{"formula": "C14H24N2NiO15P4", "sg": "C2/c", "case": "-2% biaxial strain in the (001) plane", "xc": "r²SCAN+rVV10", "a-axis length [Å]": 18.24, "b-axis length [Å]": 17.04, "unit cell dimension c [Å]": 7.315, "crystal density [g/cc]": 1.971, "mean nearest-neighbour (NN) spacing [Å]": 1.171, "shortest center-to-vertex distance in the N coordination polyhedron [Å]": 1.331}
{"formula": "VAlSe4", "sg": "P2/m", "case": "at the lattice parameters of AlTaSe4", "xc": "r²SCAN+D3(BJ)", "computed bandgap energy [eV]": 0.00}